Simulation summary

the reaction AlH3Cl* + MoO2Cl* → MoHO2Cl* + AlH2Cl* on Mo(110) by harmonic transition-state theory on rev-vdW-DF2 (remark: this method missed its lab check on barriers; a bond is so stretched that an adsorbate may be little more than its pieces; the barrier may be far too high, as the path may not begin at the reactant's lowest pose; the path may not begin at the reactant's pose; only an estimate, as no saddle converged) → lg(k_f/s⁻¹) at 200 °C, site-normalised, unit coverages 0.7, lg(k_f/s⁻¹) at 300 °C, site-normalised, unit coverages 2.8, lg(k_f/s⁻¹) at 400 °C, site-normalised, unit coverages 4.3